Computed values

A surface N atom (bonded to H and Si, and to Si of the adsorbate; accepting an H bond from N, donating an H bond to N; level with the adsorbate-free surface's top heavy atom) beside the adsorbed product of the step N-SiH2(NHtBu)* + NH2 → N-SiH(NH2)(NHtBu)* + H (earlier: SiH2(NHtBu)2 binds at N-H and loses NHtBu as tBuNH2) on β-Si3N4(0001) with 6.0 NH2 and 6.0 NH per nm² (coverage 0.67 per nm²) was studied in HSE06 ΔSCF on r2SCAN+rVV10 geometries (remark: its lab check passed, but had no case like this; the product may have lower forms), where its N 1s binding energy (referenced to the vacuum level of the adsorbate-free surface, calibrated to one measured line) equals 401.20 eV and its nitrogen 1s core-electron binding energy shift (ΔCEBE) from the same level in the substrate equals 0.77 eV.